According to HSE06, MgCoF₆ in R3̄ has a calculated least direct gap of 3.06 eV, a density of 3.09 g/cm³ and an energy above competing phases of 54 meV/atom.